DFT results

With ωB97X-D3(BJ), we obtain for the gas-phase protolysis Ta(OH)3I2 + H2O → Ta(OH)4I + HI an entropy of reaction at 298 K and 1 bar of -8.8 J/(mol K) and a zero-point energy correction to the reaction enthalpy of -8.9 kJ mol⁻¹.

With ωB97X-D3(BJ), we obtain for the gas-phase ligand exchange Al(CH3CH(CH3)O)(CH3)2 + Zn(C2H5)2 → Al(CH3CH(CH3)O)(C2H5)(CH3) + Zn(C2H5)(CH3) an entropy of reaction at 298 K and 1 bar of -7.4 J/(mol K).

With ωB97X-D3(BJ), we obtain for gas-phase ligand exchange between SiH(CH₃)₂(N(CH₃)₂) and Al(CH₃)₃ to give Si(CH₃)₃(N(CH₃)₂) and AlH(CH₃)₂ an entropy of reaction at 298 K and 1 bar of -6.4 J/(mol K) and a zero-point energy correction to the reaction enthalpy of -0.9 kJ mol⁻¹.

With ωB97X-D3(BJ), we obtain for the gas-phase protolysis SiH3N(CH3)2 + CH3CH(CH3)OH → SiH2(N(CH3)2)(OCH(CH3)2) + H2 an entropy of reaction at 298 K and 1 bar of -65.4 J/(mol K) and a zero-point energy correction to the reaction enthalpy of -15.6 kJ mol⁻¹.

With ωB97X-D3(BJ), we obtain for the gas-phase reaction RhCl₃ + PH₃ → Rh(PH₂)Cl₂ + HCl (remark: a ground state's spin is unsure) an entropy of reaction at 298 K and 1 bar of 6.7 J/(mol K) and a zero-point energy correction to the reaction enthalpy of -1.2 kJ mol⁻¹.

Calculations on gas-phase ligand exchange between InF₃ and GeH₄ to form InHF₂ and GeH₃F with ωB97X-D3(BJ) yield an entropy of reaction at 298 K and 1 bar of 17.6 J/(mol K) and a zero-point energy correction to the reaction enthalpy of 0.0 kJ mol⁻¹.

Calculations on the gas-phase oxidative addition Cu(hfac) + CH3CH2I → Cu(C2H5)(hfac)I (hfac: hexafluoroacetylacetonate) with ωB97X-D3(BJ) (remark: a species has a lower, rearranged form) yield an entropy of reaction at 298 K and 1 bar of -173.7 J/(mol K) and a zero-point energy correction to the reaction enthalpy of 2.6 kJ mol⁻¹.

With ωB97X-D3(BJ), we obtain for the gas-phase protolysis SnCl4 + CH3SH → Sn(CH3S)Cl3 + HCl an entropy of reaction at 298 K and 1 bar of -2.2 J/(mol K) and a zero-point energy correction to the reaction enthalpy of -3.7 kJ mol⁻¹.

With ωB97X-D3(BJ), we obtain for gas-phase ligand exchange between MoH(O)₂Br and SiH₄ to form MoH₂(O)₂ and SiH₃Br an entropy of reaction at 298 K and 1 bar of 6.5 J/(mol K) and a zero-point energy correction to the reaction enthalpy of 0.9 kJ mol⁻¹.

Calculations on the gas-phase ligand exchange WOF4 + Ga(CH3)3 → WO(CH3)F3 + Ga(CH3)2F with ωB97X-D3(BJ) yield an entropy of reaction at 298 K and 1 bar of 17.6 J/(mol K) and a zero-point energy correction to the reaction enthalpy of 1.7 kJ mol⁻¹.

Calculations on the gas-phase ligand exchange RuOF4 + AlI3 → RuOF3I + AlFI2 with ωB97X-D3(BJ) yield an entropy of reaction at 298 K and 1 bar of 24.5 J/(mol K) and a zero-point energy correction to the reaction enthalpy of -0.9 kJ mol⁻¹.

Calculations on the gas-phase reaction In(iPr-amd) + H2O → In(OH) + HiPr-amd (iPr-amd: N,N'-diisopropylacetamidinato) with PBE0-D3(BJ) (remark: not checked against measurements) yield a reaction entropy at 298 K and 1 bar of 29 J/(mol K).